* C40 VSi2 (P6_422): PBEsol (remark: doubtful: it includes the strain energy of another functional's geometry) heat of formation -0.60 eV atom⁻¹; vs experiment: formation enthalpy -30 kcal/mol (298 K)
* HgBe3S2Se2 (R3m): PBEsol heat of formation -0.65 eV atom⁻¹